| compound | space group | case | functional | remark | result |
|---|---|---|---|---|---|
| intermediate of the gas-phase ligand exchange CoCp2 + AlCl3 → CoCpCl + AlCpCl2 | - | doublet, with both the old and the new bonds | ωB97X-D3(BJ) | - | r_Al–C (bond formed during the reaction) 2.03 Å; Al-C MBO (bond formed on reaction) 0.91 |
| a-InGaZnO$_4$ (low density, 5.53 g/cc) | - | O atom (bonded to 1 In, 1 Ga and 2 Zn; 3.79 Å from the defect) at interstitial H (charge -1; as a hydroxyl; nearest metals Ga at 2.3 Å, Zn at 2.4 Å, Zn at 2.7 Å, Ga at 2.8 Å and In at 2.9 Å) | LAK on r2SCAN geometries | such values missed their lab check; a learned potential made the glass; metals trap two of the electrons, and in HSE06 such forms are almost never as stable as charge +1 | ¹⁷O quadrupolar coupling constant C_Q 2.45 MHz |
| Si-terminated TiSi(210) slab with SiI$_3$ adsorbed (bulk axes b < c < a) | - | - | rev-vdW-DF2 | an adsorbate has partly split; some starts fell apart, so it may be short-lived | shortest I–Ti bond length between adsorbate and surface 2.74 Å; d$_{min}$(Si_ads-Si_surf) 2.41 Å; largest I-Si bond length inside the adsorbate 2.97 Å |
| gaseous SiH⁻ | - | triplet, anion of: silylidyne radical | ωB97X-D3(BJ) | - | zero point energy (ZPE) 0.116 eV; ω$_{harm}$ 1879 cm-1 |
| hydroxylated monoclinic HfO2(-111), with 2.3 terminal OH and 2.3 bridging OH per nm² | - | band of the Zn-C stretch of CH2 bonded to C and Zn (one mode per cell) at the reacting site after the step O-H* + ZnEt2 → O-ZnEt* + C2H6, 1.3 nm² cell | r2SCAN+rVV10 | such values missed their lab check in r2SCAN+rVV10; the product may have lower forms | band position (harmonic approximation) 547 cm-1; harmonic band position after H → D exchange 502 cm-1 |
| acetic acid on the clean RuAl(110) surface | - | molecular adsorption, coverage 1.00 nm⁻² | r2SCAN+rVV10 | - | shortest bond from adsorbate O to surface Ru 2.21 Å; shortest bond from adsorbate C to surface Ru 2.09 Å; shortest bond from adsorbate O to surface Al 1.93 Å; largest change in carbon-oxygen bond length on adsorption 0.145 Å; largest Δr(C–C) upon adsorption 0.006 Å; largest change in carbon-hydrogen bond length on adsorption 0.005 Å |
| Al3 Sc1 | Pm$\bar{3}$m, cubic | vacancy-mediated iron diffusion, Al sublattice, paired with V_Al, rich limits at the elemental references or the onset of spontaneous vacancy formation, other compounds not considered | PBEsol on r2SCAN geometries | the same calculation in r2SCAN missed its lab check; diffusion in real samples may be far faster | diffusion activation energy at the equilibrium vacancy concentration under Al-rich conditions 3.23 eV; diffusion activation energy at the equilibrium vacancy concentration under Sc-rich conditions 2.60 eV |
| loss of one H atom from adsorbed C$_2$H$_5$ to the Al/Ni-terminated NiAl(110) surface, leaving CH$_3$CH* and H* | - | - | harmonic transition-state theory on optB88-vdW//rev-vdW-DF2 | the same calculation in rev-vdW-DF2 missed its lab check on barriers | log10 k$_f$(200 °C) in s⁻¹ 4.5; log10 k$_f$(300 °C) in s⁻¹ 5.9; log10 k$_f$(400 °C) in s⁻¹ 6.9; log10(k$_{rev}$/s⁻¹) at 300 °C, per site at unit coverages 9.6 |
| Co at the Σ11 (113)[1$\bar{1}$0] symmetric tilt grain boundary in fcc Ir | - | Ir-site substitution, solute areal density 2.72 nm⁻² | r2SCAN + Landauer transport | this method missed its lab check on pure metals' clean boundaries; the functionals differ widely on the added resistance; what a magnetic solute adds depends strongly on the functional; may not be converged | spin-resolved specific resistance (spin up) 0.828 fΩ m²; specific resistance for spin-down electrons 0.706 fΩ m² |
| CH$_3$N(CH$_3$)CH$_2$C(CH$_3$)O loss from surface-bound Ni(CH$_3$N(CH$_3$)CH$_2$C(CH$_3$)O), with both fragments remaining adsorbed, on Ni/Si-terminated NiSi(111) | - | - | r2SCAN+rVV10//rev-vdW-DF2 | this method puts whole depositions too far uphill | Δ$_r$E for separately adsorbed species -0.46 eV |
| (0001)-oriented wurtzite Al$_{0.67}$Sc$_{0.33}$N between short-circuited ruthenium-terminated RuAl(001) electrodes | - | 8-cation-layer monodomain film, minority cations ordered in zigzag chains, sharp interfaces, CsCl-structure RuAl electrodes strained to the film lattice | r2SCAN+rVV10 | not checked against measurements | principal strain ε$_{min}$ of the electrode constrained to the film lattice (negative if compressive) -5.5 %; first principal strain ε$_1$ of the electrode lattice-matched to the film (tension positive) -1.3 % |
| Ni in place of one Rh atom 3.7 Å below the Rh(100) surface | - | - | rev-vdW-DF2 | - | Ni height above the topmost atoms of the clean surface -3.75 Å; distance of Ni from the ideal lattice position 0.01 Å; nearest Ni–Rh separation 2.67 Å; AIM atomic charge q_Ni 0.17 e; largest atomic displacement in the host lattice 0.04 Å |
| wurtzite Al$_{0.67}$Sc$_{0.33}$N with Be on 12.5% of the cation sites and compensating vacancies on 4.17% of the N sites | - | fully relaxed, single Al$_{26}$Sc$_{16}$Be$_6$N$_{46}$ SQS, single domain | HSE06 | not checked against measurements | piezoelectric tensor component e$_{33}$ 2.83 C/m2; piezoelectric tensor component e$_{31}$ -0.53 C/m2; piezoelectric tensor component e$_{15}$ -0.15 C/m2; effective piezoelectric stress coefficient e$_{31}$,f of a clamped film -2.49 C/m2 |
| Ca-Ti co-doped wurtzite AlN with 16.7% Ca and 16.7% Ti on the cation sites | - | (0001) film, +1% biaxial strain, one Al$_{32}$Ca$_8$Ti$_8$N$_{48}$ SQS | r²SCAN | not checked against measurements | v$_L$ along c at constant D 8.67 km s⁻¹ |
| N$_2$H$_4$* → 2 NH$_2$* on Cp-precovered Mo(110) (1.7 Cp/nm²) | - | slab cell with a surface area of 1.75 nm² | harmonic transition-state theory on optB88-vdW//rev-vdW-DF2 | the same calculation in rev-vdW-DF2 missed its lab check on clean surfaces' barriers | log10 k$_f$(200 °C) in s⁻¹ 12.2; log10 k$_f$(300 °C) in s⁻¹ 12.4; log10 k$_f$(400 °C) in s⁻¹ 12.6; log10(k$_{rev}$/s⁻¹) at 300 °C, per site at unit coverages -13.3 |
| oxidative reaction of HOCl with the Si–H bond of the silicon model cluster Si(SiH$_3$)$_3$–H in aqueous medium | - | concerted oxidation with 3 additional explicit waters, etchant concentration 1 mol L⁻¹ | DLPNO-CCSD(T)/CBS//B3LYP-D4 plus ωB97M-V/SMD solvation | this method missed its lab check; the change with temperature is unreliable; B3LYP-D4 and ωB97M-V disagree, so the saddle may be misplaced | log10(k$_{Eyring}$/s⁻¹) per bond at 80 °C with 1 mol/L etchant -7.2 |
| P21/c Hf$_{0.5}$Zr$_{0.5}$O$_2$ with 6.25% of the cations replaced by Y, charge-balanced by O vacancies at 1.56% site concentration | - | lattice-matched to the polar phase's (001) plane under +1% biaxial strain, own minimum-energy orientation, cation disorder from a single Hf$_{15}$Zr$_{15}$Y$_2$O$_{63}$ SQS | r2SCAN+rVV10 | - | mean Born dynamical charge of Y 3.91 e; mean Born dynamical charge of Hf 5.13 e; mean Born dynamical charge of Zr 5.21 e; mean Born dynamical charge of O -2.59 e |
| gas-phase reaction Mo(PhMe)2 → Mo(PhMe) + PhMe | - | - | rev-vdW-DF2//PBE0-D3(BJ) | not checked against measurements | ΔH$_{rxn}$ at 298 K 356.2 kJ mol⁻¹ |
| AlN(0001), with NH2 on three in four of the top Al atoms and NH3 on the rest | - | reaction N-H* + Mo(NtBu)2(NMe2)2 → N-Mo(NtBu)2(NMe2)* + HNMe2 (Mo(NtBu)2(NMe2)2 = bis(tert-butylimido)bis(dimethylamido)molybdenum), 1.00 nm² cell | rev-vdW-DF2//r2SCAN+rVV10 | not checked against measurements; the gaseous product is hardly bound there; the polar slab has an unscreened field | E(adsorbed products) − E(separated reactants) 0.46 eV |
| bare Ru(0001) | - | reaction [C6H15O3Si]* + HfCl4 → Cl* + [C6H15O3Si]HfCl3* at a full inhibitor layer of trimethoxy(propyl)silane (bound by Si(nPr)(OMe)3 → SiC6H15O3* + ½ H2; 1.9 per nm²), 1.57 nm² cell | optB88-vdW//r2SCAN+rVV10 | not checked against measurements; other bonds change too | E(adsorbed products) − E(separated reactants) -0.87 eV |
| polar o-Hf$_{0.5}$Zr$_{0.5}$O$_2$ with 6.25% of the cations replaced by La and 1.56% of the O sites left vacant as compensation | - | (111)-oriented film at -3% biaxial strain, single Hf$_{15}$Zr$_{15}$La$_2$O$_{63}$ special quasirandom structure, lowest unconstrained polarization-switching path found for 32 formula units | r²SCAN | not checked against measurements | barrier height for polarization switching 29.8 meV per formula unit |
| bare MgO film surface, (100) orientation | - | reaction SiMe3(NMe2) → SiMe3* + NMe2* (dissociative adsorption), in-plane supercell area 1.41 nm² | ωB97M-V//r2SCAN+rVV10 | r2SCAN+rVV10 missed its lab check on barriers; the saddle covers only part of the step | surface reaction barrier from the adsorbed reactant, E$_{act}$ 1.35 eV; E$_{TS}$ relative to separated reactants 0.40 eV; reverse activation barrier with an intermediate as starting state 0.25 eV; overall energy barrier (largest rise from any state to a later one) 1.35 eV |
| O₂Si≡Si• centre near the SiO$_2$/Si(110) interface | - | 1.4 Å into the amorphous SiO2 from interface 1, total charge 0, reaction: Si• + NH3 → Si-NH2 + H | LC-ωPBE | one path at one site in one model; the released atom ends up bonded, not free; an end point may not be fully relaxed; more than one step, with one saddle converged; not checked against measurements | transition-state energy relative to the isolated neutral dangling bond and gas-phase NH$_3$ 0.64 eV |
| a-Si$_3$N$_4$ surface bearing 4.3 NH$_2$ groups and 4.3 NH groups per nm² | - | reaction N-H* + Si3H8 → N-SiH2(SiH3)* + SiH4, 1.16 nm² supercell, gas pressure 10 Pa | transition-state theory on r2SCAN+rVV10 | not checked against measurements; its edge-sharing tetrahedra may be unusually reactive; one patch of a glass that a learned potential made; other bonds change too; the slab has a lower form | Arrhenius activation energy of the gaseous product's desorption step, 250 °C 0.20 eV; log10 of the pre-exponential of the product desorption step in s⁻¹ at 250 °C 14.7; base-10 logarithm of the product desorption rate constant in s⁻¹ at 250 °C 12.8 |
| RuCp2 adsorbed on Ge(100)-(2×1), with one H on each dimer atom | - | molecular adsorption, coverage 0.78 nm⁻² | r2SCAN+rVV10 | - | E$_{def}$(surface) 0.00 eV; deformation energy of the adsorbate 0.00 eV; interaction energy (E$_{int}$) of the distorted fragments, adsorbate and surface -0.55 eV; nonlocal vdW term of the adsorption energy -0.43 eV |
| silicon (100) (clean p(2×2) buckled-dimer starting surface, added chlorine coverage 10.2 nm⁻²) | - | one impact of a neutral 25 eV Ar atom, incident along the normal, aimed at a point 0.1 Å from the highest Si atom, on a line that passes 1.85 Å from Cl 1.0 Å above the top and 0.10 Å from Si at the top, slab at 0 K, depths below the host's highest atom, negative above it | r2SCAN molecular dynamics | one trajectory, not a mean | substrate kinetic energy E$_k$ at 53 fs 14.10 eV; substrate kinetic energy E$_k$ at 77.9 fs 7.61 eV; substrate kinetic energy E$_k$ at 101.9 fs 9.47 eV; substrate kinetic energy E$_k$ at 125.9 fs 8.90 eV; substrate kinetic energy E$_k$ at 167.9 fs 7.64 eV; substrate kinetic energy E$_k$ at 545.7 fs 6.80 eV |
| gaseous ZrCl3(NSi2H6)⁻ | - | doublet, anion of: trichloro(disilylamido)zirconium | ωB97X-D3(BJ) | - | centre-to-ligand Zr–Cl distance 2.436 Å; d(Zr–N) 2.106 Å; minimum bond angle θ(Cl–Zr–Cl) 102 deg; largest chlorine–zirconium–chlorine bond angle 129 deg; smallest ∠(Cl–Zr–N) 94 deg; largest Cl–Zr–N bond angle 130 deg |
| gas-phase dissociative ionization e⁻ + cyclohexene → C6H9 (SMILES [CH]1C=CCCC1) + H⁺ + 2 e⁻ | - | - | CCSD(T)//ωB97X-D3(BJ) | - | thermochemical threshold at 0 K 17.17 eV |
| TS1 for Al–O cleavage by H$_3$PO$_4$ in the Al$_2$O$_3$ cluster model AlF$_2$(H$_2$O)-OAl(OH)$_2$(H$_2$O) in aqueous solution | - | 3 further explicit waters, etchant at 1 mol/L, a path on which the metal first binds the new group; at this point: Al-O forms | ωB97M-V/SMD//B3LYP-D4 | - | WBI(Al–O_leaving) 0.45; partial charge on the central Al from IAO population analysis 1.62 e; IAO charge on the leaving O -0.90 e; Wiberg bond index of the forming Al–O bond 0.16 |
| amorphous indium gallium zinc oxide with an atomic ratio of In:Ga:Zn = 5:1:6 | - | O atom (bonded to 2 In and 1 Zn; to 2 In and 2 Zn without the defect; 2.22 Å from the defect) at an O vacancy (charge +2; the missing O was bonded to 4 In; nearest metals In at 1.8 Å, In at 2.2 Å, In at 2.2 Å, In at 2.8 Å and In at 3.6 Å) | HSE06 on r2SCAN geometries | such values missed their lab check; a learned potential made the glass; includes a lasting rearrangement of the glass | ¹⁷O quadrupolar coupling constant C_Q 5.14 MHz |
| Al3 Ni2 | P$\bar{3}$m1, trigonal | copper substitutional on nickel | PBEsol | not checked against measurements | E$_f$ − E$_f$,min for Cu sites, Ni-rich limit bounded by zero native defect formation energy 0.13 eV; E$_f$ − E$_f$,min for Cu sites, Al-rich limit bounded by zero native defect formation energy 0.00 eV; formation energy relative to the most stable Cu site, at the midpoint of the chemical potential range 0.00 eV |
| 3C-SiC | - | arsenic in an interstitial position, most stable configuration on the diffusion path | r²SCAN | a rival form or path lies close; not checked against measurements | relaxation volume in charge state +1 with the Fermi level at the valence band maximum 28.1 Å3; relaxation volume (charge state +1, electron reservoir at the CBM) 27.6 Å3 |